{"formula": "(100)-oriented PbCl2-type EuCl2 surface", "case": "top layer Cl, then Cl, from the bulk band edges", "xc": "r²SCAN+rVV10", "ionization energy [eV]": 4.6}